Simulation summary

compound, space group, case, theory, shortest oxygen-aluminum distance [angstrom], displacement of O from the ideal lattice site [angstrom]
NiAl, Pm-3m, "Si-O pair (Si on Al's site and O off-centre on a vacant Ni site), CsCl type structure, 108-site supercell, 3.79 Å apart, on lattice sites 4.75 Å apart, sharing 1 host neighbour, O beside 4 Al and 1 Ni", r2SCAN, 1.95, 1.20